Simulation summary

GaNbO4 [C2/m], (110) surface, 10.8 Å film
functional: r2SCAN
remark: doubtful: it includes the strain energy of another functional's geometry
surface energy: 0.85 J/m2

Ni-In-Bi compound Ni3In2Bi2 [#12], (001) facet, 10.2 Å film
functional: PBE
remark: doubtful: it includes the strain energy of another functional's geometry
surface energy: 0.52 J/m2

GaAlNP (11-20) [#156], 8.6 Å film
functional: MS2
remark: doubtful: it includes the strain energy of another functional's geometry
surface energy: 0.35 J/m2

Cu2InAlO4 [P-3m1], (11-20) surface, 6.2 Å film
functional: PBE+U+D3(BJ)
remark: doubtful: it includes the strain energy of another functional's geometry
surface energy: 1.16 J/m2